Computed values

Compound	Space group	Case	Method	Work function [eV]
TbS2	P4/nmm	(110) surface	r²SCAN+rVV10	4.09
orthorhombic Y₃CuO	Cmcm, orthorhombic	(130)-oriented surface	r2SCAN	3.07
orthorhombic Er₂ZnGe₄	Amm2, orthorhombic	(100)-oriented surface	r²SCAN+rVV10	4.32
tetragonal GdRh₄B₄	P4₂/nmc, tetragonal	(211)-oriented surface	r2SCAN	4.35
hexagonal Hf₂ZnN	P6₃/mmc, hexagonal	(101̄1)-oriented surface	r2SCAN	3.76
orthorhombic ZrTi₂C	Cmmm, orthorhombic	(130)-oriented surface	r2SCAN	4.19
monoclinic Hf₂IrGe	P2₁/m, monoclinic	(100)-oriented surface	r2SCAN	4.20
tetragonal Ta₅W₃	P4/mmm, tetragonal	(102)-oriented surface	r²SCAN+rVV10	4.22
Sc2MgGe2	P4/mbm	(211) surface	r2SCAN	3.85
TmNiSi2	Cmcm	(110) surface, no spin	r2SCAN	3.44
BaIn	Cmcm	(010) surface	r²SCAN+rVV10	2.27
orthorhombic Hf₂Pd₃P₃	Pnma, orthorhombic	(001)-oriented surface	PBEsol	4.63